DFT-PBEsol run on single Mg adatom at an A step (with a square microfacet) of Ir(111) finished: energy at the step's foot relative to the terrace = -1.111 eV